{"compound": "Zn2Si", "space_group": "Fm-3m", "method": "HSE06", "elastic constant C44 [GPa]": 42.21, "Poisson's ratio (Hill average)": 0.306, "longitudinal speed of sound in a polycrystal [km/s]": 4.869, "transverse speed of sound in a polycrystal [km/s]": 2.575, "elastic Debye temperature [K]": 332.0}